DFT results

Ru(CO)4 adsorbed on the Ru(0001) surface | detailed balance with unit sticking on rev-vdW-DF2 (remark: this method missed its lab check on binding energies; some starts fell apart, so it may be short-lived) | log₁₀ of the desorption rate coefficient in s⁻¹ at 200 °C: -25.0 | log₁₀ of the desorption rate coefficient in s⁻¹ at 300 °C: -17.3 | log₁₀ of the desorption rate coefficient in s⁻¹ at 400 °C: -11.9
the gas-phase reaction Hf(CH3O)3Cp + Si(OH)(NH2)3 → Hf(OSi(NH2)3)(CH3O)3 + CpH, second reactant: a molecular model of a silanol on nitride; surface modeled: silicon nitride | transition-state theory with Eckart tunneling on ωB97M-V//ωB97X-D3(BJ) (remark: not checked against measurements; another of the model's groups binds in the highest saddle, which may lie too low) | base-10 logarithm of the limiting high-pressure rate constant k∞ in cm³ molecule⁻¹ s⁻¹ at 100 °C: -18.8 | base-10 logarithm of the limiting high-pressure rate constant k∞ in cm³ molecule⁻¹ s⁻¹ at 200 °C: -18.5 | base-10 logarithm of the limiting high-pressure rate constant k∞ in cm³ molecule⁻¹ s⁻¹ at 300 °C: -18.3 | base-10 logarithm of the limiting high-pressure rate constant k∞ in cm³ molecule⁻¹ s⁻¹ at 400 °C: -18.1
α-cristobalite SiO2(101) slab with single (Q3) silanols at a coverage of 4.9 nm⁻², O atom (in Cl3H2HfO3Si; bonded to H and Hf; accepting an H bond from O; one of 2 alike) of the adsorbed product of the step Hf-O-H* + SiCl4 → Hf-O-SiCl3* + HCl (earlier: HfCl4 binds at O-H and loses Cl as HCl, then H2O replaces the grafted group's Cl with OH, releasing HCl (three times)), adsorbed at an areal density of 0.61/nm² | r2SCAN ΔSCF on r2SCAN+rVV10 geometries (remark: its lab check passed, but had no case like this; the product may have lower forms) | O 1s binding energy (referenced to the vacuum level of the adsorbate-free surface, calibrated to one measured line): 537.89 eV | EB(O 1s) − EB(substrate O 1s): -0.08 eV | initial-state component of the O 1s binding energy shift with respect to the substrate line: -0.07 eV | core-hole screening contribution to the O 1s BE shift relative to the substrate signal: -0.01 eV
a-GaZnO (Ga:Zn = 1:5), Zn atom (neighbours O at 1.92, 1.96, 1.97 and 2.06 Å; nearest metal Zn at 2.77 Å; 4.67 Å from the defect) at an O vacancy (charge +1; the missing O was bonded to 4 Zn; nearest metals Zn at 1.8 Å, Zn at 2.0 Å, Zn at 2.2 Å, Zn at 2.7 Å and Zn at 3.6 Å) | LAK on r2SCAN geometries (remark: not checked against measurements; a learned potential made the glass; the isotropic part lacks core polarization; this form is never the stable one in HSE06) | a_iso(⁶⁷Zn): 8.2 MHz | smallest-magnitude principal value of the ⁶⁷Zn hyperfine tensor: 7.7 MHz | intermediate-magnitude ⁶⁷Zn A-tensor principal component: 7.8 MHz | principal value of A(⁶⁷Zn) with the largest magnitude: 9.2 MHz
gas-phase conversion of ZrCl4 to Zr(SiH3)Cl3 via silylation by Si2H6 with release of SiH3Cl | r2SCAN-D4//ωB97X-D3(BJ) (remark: not checked against measurements) | ΔH‡(298 K) relative to separated reactants on the singlet surface: 144.5 kJ/mol
(223)-oriented NiSi2 surface, CaF₂ structure, non-reconstructed, cut off-axis from (111), complete Si–Ni–Si sandwich atop each terrace, step-edge termination with the next-to-lowest PBEsol energy midway between the Si-rich and Ni-rich limits, fewest neighbors on Si (5), 1 more Si per edge repeat than bulk and terraces account for | DFT (PBEsol) (remark: not checked against measurements) | work function Φ: 4.65 eV
isolated system of one neutral bromine atom and one neutral hafnium atom, lowest-energy spin-unrestricted solution found | scalar-relativistic r2SCAN | N↑ − N↓ at 0.35 Å separation: 1 | N↑ − N↓ at 0.4 Å separation: 1 | N↑ − N↓ at 0.45 Å separation: 1 | N↑ − N↓ at 0.5 Å separation: 1 | N↑ − N↓ at 0.6 Å separation: 1 | N↑ − N↓ at 0.7 Å separation: 1
Ge-I, substitutional copper impurity (Cu_Ge) | DD-RSH-CAM (remark: an unsure finite-size correction; spin-orbit coupling matters here, and is left out; less sure for a partly filled d or f shell; a charge may not be stable; a less sure level; this method missed its lab check) | double acceptor level (-1/-2) above Ev: 0.50 eV | double acceptor level (-1/-2) below Ec: 0.21 eV [expt.: Ge (Fd-3m): defect level above the valence band = 333 meV (for Cu, substitutional Cu acceptor, -/2- transition, enthalpy), defect level below the conduction band = 0.26 eV (for Cu, acceptor, substitutional, 2-/3-, Hall vs temperature)]
uncoated TiN(100) substrate, ordered monolayer of the phosphonic acid C12H27O3P (R-PO(OH)2 → RPO3* + H2, R = dodecyl), molecules packed at 4.48 per nm², 2 to a cell | BEEF-vdW on rev-vdW-DF2 geometries (remark: not checked against measurements) | per-molecule reaction energy ΔEr (from the uncoated surface and gaseous reactant, ΔEr < 0 favorable): -2.87 eV | substrate workfunction (WF) before SAM deposition: 3.14 eV
AlN in the NaCl (B1) structure containing 16.7% indium on the metal sites, unstressed, disorder represented by a single Al40In8N48 quasirandom cell | DFT (PBEsol) (remark: the same calculation in r2SCAN+rVV10 missed its lab check) | energy relative to the wurtzite phase: 372.6 meV per formula unit
a-InGaZnO4 at a low density of 5.53 g/cm³, O atom (neighbours In at 2.06 Å (which has 6 O), In at 2.12 Å (5 O), In at 2.13 Å (6 O); 3.21 Å from the defect) at an O vacancy (charge +1; the missing O was bonded to 3 In and 1 Ga; nearest metals In at 1.7 Å, Ga at 2.0 Å, In at 2.5 Å, In at 2.5 Å and Zn at 3.3 Å) | LAK on r2SCAN geometries (remark: not checked against measurements; a learned potential made the glass; this form is never the stable one in HSE06) | A_iso(¹⁷O): -37.8 MHz | principal ¹⁷O HFCC (smallest in magnitude): -28.9 MHz | principal ¹⁷O HFCC (middle in magnitude): -29.3 MHz | oxygen-17 principal hyperfine parameter A of largest magnitude: -55.3 MHz
amorphous In-Ga-Zn oxide (In:Ga:Zn = 10:1:1), O atom (bonded to 4 In; 3.72 Å from the defect) at an O vacancy holding one H (charge +1; as H on metal; the missing O was bonded to 4 In; nearest metals In at 2.2 Å, In at 2.2 Å, In at 2.5 Å, In at 3.1 Å and Zn at 3.4 Å) | LAK on r2SCAN geometries (remark: such values missed their lab check; a learned potential made the glass) | ¹⁷O quadrupole coupling C_Q (eQV_zz/h): -1.14 MHz
clean strained-Si (001) surface (2×1, +1.5% in-plane strain), reaction BH3(g) → BH2* + H* (dissociative adsorption) at the two atoms of one dimer (bare Si and bare Si), A = 2.44 nm² per surface cell | RPBE//r2SCAN+rVV10 (remark: r2SCAN+rVV10 missed its lab check on barriers) | activation energy with respect to the adsorbed reactant: 0.06 eV | saddle-point energy relative to the separated reactants: -1.63 eV | ΔE‡_rev: 0.03 eV
bare monoclinic HfO2(-111), O atom (bonded to N, and to Hf of the surface) of intact adsorbed N2O, coverage 0.76 per nm² | r2SCAN ΔSCF on r2SCAN+rVV10 geometries (remark: its lab check passed, but had no case like this; less sure, as electrons probably drifted into a level that the hole pulls down) | O 1s binding energy (referenced to the vacuum level of the adsorbate-free surface, calibrated to one measured line): 541.15 eV | EB(O 1s) − EB(substrate O 1s): 5.67 eV | core-hole screening contribution to the O 1s BE shift relative to the substrate signal: 1.87 eV
a-InGaO (In:Ga = 3:1), O atom (bonded to 4 In at 2.17 to 2.31 Å), pristine structure from quench run 2 | DFT (r2SCAN) (remark: such values missed their lab check; a learned potential made the glass; the sign means little, as η is near 1) | ¹⁷O quadrupole coupling C_Q (eQV_zz/h): 2.44 MHz | quadrupolar asymmetry parameter ηQ: 0.96
HfCl4/α-Al2O3(1-102), hydroxylated (terminal OH: 4.1 nm⁻², bridging OH: 4.1 nm⁻²), molecularly adsorbed at 0.82 per nm² | r2SCAN+rVV10 (remark: a bond of the surface opens) | total Bader charge summed over the adsorbate atoms, net of nuclear charge: -0.27 e | vacuum level shift upon adsorption: 1.17 eV
Co(CH3NC(CH3)NCH2)* → Co* + CH3NC(CH3)NCH2* on Co/Si-terminated CoSi(100) | r2SCAN+rVV10//rev-vdW-DF2 (remark: this method puts whole depositions too far uphill; the energy of spin polarization is rev-vdW-DF2's; the slab's lower magnetic state isn't used) | ΔE of reaction with adsorbates at infinite separation: 0.40 eV
reaction CF3CH=CHF(g) + e⁻ → CF3CHCF⁻(g) + H(g), parent molecule: (E)-1,3,3,3-tetrafluoropropene | r2SCAN-D4//ωB97X-D3(BJ) (remark: not checked against measurements) | thermochemical threshold at 0 K: 2.47 eV
δ-ZnCl2 cut to expose its (100) plane, reaction Zn(HCOO)2* → Zn vacancy + Zn(HCOO)2(g) at a top Zn atom (originally bonded to 4 Cl), surface area of 1.82 nm² per cell | rev-vdW-DF2//r2SCAN+rVV10 (remark: not checked against measurements) | desorption energy of the etching product: 2.58 eV
beta-Ga2O3, calcium dopant on a gallium site (Ca_Ga), 1×10²⁰ defects per cm³ on octahedral gallium sites, each of charge -1, ignoring scattering by free electrons and holes | HSE06 (partly with r2SCAN force constants) + T-matrix and Boltzmann transport (remark: the same calculation in r2SCAN missed its lab check on dopants that give free carriers; the defect's scattering is probably a little low; the longest shear waves are probably too slow) | average phonon-defect scattering rate at 1 THz due to force-constant changes only: 0.22 ns⁻¹
amorphous In-Ga-Zn oxide (In:Ga:Zn = 4:2:3), O atom (bonded to 1 Ga and 2 Zn; to 1 In, 1 Ga and 1 Zn without the defect; 2.73 Å from the defect) at an O vacancy (charge +2; the missing O was bonded to 2 In, 1 Ga and 1 Zn; nearest metals Zn at 2.0 Å, In at 2.2 Å, Ga at 2.3 Å, In at 2.6 Å and Zn at 3.1 Å) | HSE06 on r2SCAN geometries (remark: such values missed their lab check; a learned potential made the glass) | ¹⁷O quadrupole coupling C_Q (eQV_zz/h): 4.69 MHz
Rh(CH3NC(CH3)NCH2)(CO)2* → Rh(CO)2* + CH3NC(CH3)NCH2* on Rh(111) | harmonic transition-state theory on r2SCAN+rVV10//rev-vdW-DF2 (remark: the same calculation in rev-vdW-DF2 missed its lab check on barriers; the slab's lower magnetic state isn't used) | log10 of the reverse reaction rate per site in s⁻¹ at unit coverages and 300 °C: 7.4
an N vacancy near the interface of amorphous Al2O3 on amorphous Si3N4, 0.3 Å into the amorphous Si3N4 from interface 1, total charge +2, reaction: H in the N vacancy → the vacancy + H on a nearby anion | r2SCAN + transition-state theory with a kT/h prefactor (remark: one path at one site in one model; not checked against measurements) | log10 of the ZPE-corrected forward rate constant in s⁻¹ at 125 °C: -1.3 | log10 of the ZPE-corrected forward rate constant in s⁻¹ at 400 °C: 4.7 | log10 of the ZPE-corrected reverse rate constant in s⁻¹ at 125 °C: -19.8 | log10 of the ZPE-corrected reverse rate constant in s⁻¹ at 400 °C: -6.2
loss of the cyclic CCHCHCHCHCH ligand from adsorbed Mo(cyclo-CCHCHCHCHCH) to the Mo(111) surface, leaving Mo* | r2SCAN+rVV10//rev-vdW-DF2 (remark: the same calculation in rev-vdW-DF2 missed its lab check; no saddle was found on the path) | top of the proposed energy profile, referenced to the adsorbed reactant: 1.19 eV